bare TiN(100) surface, surface Ti atom (bonded to 5 N, and to Xe of the adsorbate; 0.1 Å below the adsorbate-free surface's top heavy atom) beside reacted XeF2 (split into Xe (on Ti) and 2 × F (on Ti)), coverage = 0.86/nm2
functional: PBEsol ΔSCF on r2SCAN+rVV10 geometries
remark: its lab check passed, but had no case like this; its calibration, in a metal, may not carry over; other products may be lower
Fermi-referenced Ti 2p3/2 XPS binding energy calibrated to a single measured peak: 454.81 eV